Simulation summary

* Zr2NiAsP (space group P63/mmc), neutral Ni-on-Zr antisite, 30-atom cell: r2SCAN mean outward NN displacement Δr around the defect -0.057 Å, maximum atomic displacement in the host lattice 0.141 Å
* HfTa3V4C8 (space group Pm), neutral Hf-on-Ta antisite (site 1 of 3), 32-atom cell: r2SCAN mean outward NN displacement Δr around the defect 0.038 Å, maximum atomic displacement in the host lattice 0.046 Å
* BaSrAu4 (space group P6/mmm), neutral Sr vacancy, 24-atom cell: r2SCAN mean outward NN displacement Δr around the defect -0.005 Å, maximum atomic displacement in the host lattice 0.090 Å
* Al₃P₂As (space group #6), neutral P-on-Al antisite (site 3 of 6), 48-site supercell: r2SCAN mean outward NN displacement Δr around the defect 0.049 Å, maximum atomic displacement in the host lattice 0.226 Å
* Cr₃Ni₅ (space group #65), neutral vacancy on the Ni sublattice (site 1 of 3), 32-site supercell: r2SCAN (remark: doubtful) mean outward NN displacement Δr around the defect -0.025 Å, maximum atomic displacement in the host lattice 0.230 Å
* Ba₂SnTe₃ (space group #164), neutral vacancy on the Te sublattice (next to 6 Ba), 24-site supercell: r2SCAN mean outward NN displacement Δr around the defect -0.003 Å, maximum atomic displacement in the host lattice 0.040 Å
* Ga₂AlN₃ (space group #9), neutral vacancy on the N sublattice (site 1 of 3), 36-site supercell: r2SCAN mean outward NN displacement Δr around the defect -0.042 Å, maximum atomic displacement in the host lattice 0.112 Å
* Ga₈TeSe₅S₂ (space group #6), neutral vacancy on the Ga sublattice (site 5 of 8), 32-site supercell: r²SCAN+D3(BJ) mean outward NN displacement Δr around the defect -0.239 Å, maximum atomic displacement in the host lattice 1.268 Å
* Au₂Cu₃InSn₆ (space group #148), neutral In-on-Au antisite, 24-site supercell: r2SCAN mean outward NN displacement Δr around the defect 0.089 Å, maximum atomic displacement in the host lattice 0.130 Å
* V₇Pd (space group #139), neutral vacancy on the vanadium sublattice (next to 4 Pd and 10 V), 32-site supercell: r2SCAN mean outward NN displacement Δr around the defect -0.019 Å, maximum atomic displacement in the host lattice 0.045 Å
* LaTiAlGe2 (space group I-4m2), neutral Al-on-La antisite, 25-atom cell: r2SCAN mean outward NN displacement Δr around the defect 0.042 Å, maximum atomic displacement in the host lattice 0.144 Å
* NbCo4Cu (space group F-43m), neutral Cu vacancy, 24-atom cell: r2SCAN mean outward NN displacement Δr around the defect 0.001 Å, maximum atomic displacement in the host lattice 0.002 Å
* Ag2HgSiSe2Te2 (space group C2), neutral Se-on-Si antisite, 32-atom cell: r2SCAN mean outward NN displacement Δr around the defect 0.229 Å, maximum atomic displacement in the host lattice 0.485 Å
* ScCo₂NiC (space group #123), neutral Co-on-Ni antisite, 30-site supercell: r2SCAN mean outward NN displacement Δr around the defect -0.002 Å, maximum atomic displacement in the host lattice 0.021 Å
* Sr2Pt3Ga4Sn (space group P-4m2), neutral Pt vacancy (5-fold site), 30-atom cell: r2SCAN mean outward NN displacement Δr around the defect -0.045 Å, maximum atomic displacement in the host lattice 0.379 Å
* In₆P₅As (space group #25), neutral vacancy on the In sublattice (site 2 of 4), 24-site supercell: r2SCAN mean outward NN displacement Δr around the defect -0.149 Å, maximum atomic displacement in the host lattice 0.202 Å
* ordered Sn₀.₁Ge₀.₉ (space group #119), neutral vacancy on the Ge sublattice (site 1 of 5), 30-site supercell: r2SCAN mean outward NN displacement Δr around the defect -0.194 Å, maximum atomic displacement in the host lattice 0.221 Å
* Y₄Ga₂O (space group #139), neutral vacancy on the O sublattice, 35-site supercell: r2SCAN mean outward NN displacement Δr around the defect -0.043 Å, maximum atomic displacement in the host lattice 0.127 Å
* Ti₂Al (space group #194), neutral vacancy on the Ti sublattice (11-fold site), 36-site supercell: r2SCAN mean outward NN displacement Δr around the defect -0.074 Å, maximum atomic displacement in the host lattice 0.341 Å
* YGa6Al (space group P4/mmm), neutral Al vacancy, 64-atom cell: r2SCAN mean outward NN displacement Δr around the defect -0.090 Å, maximum atomic displacement in the host lattice 0.215 Å
* Li₄NbFe₃O₁₂ (space group #3), neutral vacancy on the Fe sublattice (site 2 of 3), 40-site supercell: r2SCAN (remark: not the ground state) mean outward NN displacement Δr around the defect 0.221 Å, maximum atomic displacement in the host lattice 0.428 Å
* Sr₂Au₂Ge₃ (space group #11), neutral vacancy on the Ge sublattice (3-fold site), 28-site supercell: r2SCAN mean outward NN displacement Δr around the defect 0.090 Å, maximum atomic displacement in the host lattice 0.615 Å
* SrYAgSe3 (space group P21/m), neutral Y vacancy, 24-atom cell: r2SCAN mean outward NN displacement Δr around the defect 0.122 Å, maximum atomic displacement in the host lattice 0.278 Å
* V₂Pt₉Zn (space group #123), neutral vacancy on the Zn sublattice, 48-site supercell: r2SCAN mean outward NN displacement Δr around the defect -0.028 Å, maximum atomic displacement in the host lattice 0.034 Å
* Sn₄PtS₂Se₈ (space group #156), neutral vacancy on the Se sublattice (site 7 of 8), 45-site supercell: r²SCAN+rVV10 mean outward NN displacement Δr around the defect 0.050 Å, maximum atomic displacement in the host lattice 0.574 Å
* V5MnSi2 (space group P-4m2), neutral V-on-Mn antisite, 32-atom cell: r2SCAN mean outward NN displacement Δr around the defect 0.012 Å, maximum atomic displacement in the host lattice 0.040 Å
* Ti₄RhPd (space group #123), neutral vacancy on the Ti sublattice (next to 1 Pd, 4 Rh and 9 Ti), 54-site supercell: r2SCAN mean outward NN displacement Δr around the defect -0.023 Å, maximum atomic displacement in the host lattice 0.096 Å
* Sn₅Ge₂Si₅ (space group #156), neutral vacancy on the Si sublattice (site 3 of 5), 36-site supercell: r2SCAN mean outward NN displacement Δr around the defect -0.403 Å, maximum atomic displacement in the host lattice 0.469 Å
* Fe4Co3NiB4 (space group Amm2), neutral Co vacancy (next to 4 B, 4 Co, 4 Fe and 3 Ni), 36-atom cell: r2SCAN mean outward NN displacement Δr around the defect -0.026 Å, maximum atomic displacement in the host lattice 0.142 Å
* Ca₂Au₈Sn (space group #2), neutral vacancy on the Ca sublattice, 33-site supercell: PBEsol mean outward NN displacement Δr around the defect -0.036 Å, maximum atomic displacement in the host lattice 0.174 Å
* Nb₇Mo₅ (space group #65), neutral vacancy on the Mo sublattice (next to 4 Mo and 4 Nb), 24-site supercell: r2SCAN mean outward NN displacement Δr around the defect -0.019 Å, maximum atomic displacement in the host lattice 0.073 Å
* Li₃VOF₅ (space group #1), neutral vacancy on the F sublattice (site 3 of 5), 30-site supercell: PBEsol mean outward NN displacement Δr around the defect 0.206 Å, maximum atomic displacement in the host lattice 1.716 Å